Simulation summary

crystal	space group	theory	strongest infrared line [cm-1]	strongest infrared line's intensity [km/mol]	total infrared intensity [km/mol]	highest polar longitudinal frequency [cm-1]
WMo2S6 (tungsten molybdenum sulfide)	P3m1	r2SCAN+rVV10 and r2SCAN	384	38.8	93.5	473
BaCu2SiS4	I222	r²SCAN	493	643	2227	526
SrCaGe2N4	I-4	r²SCAN	537	3795	8069	809
yttrium oxide fluoride (YOF)	Pnma	r²SCAN	389	604	1740	635